crystal, symmetry, theory, "bandgap (r2SCAN, SOC not included) [eV]"
C16H22N2O4S, P1, r²SCAN, 1.93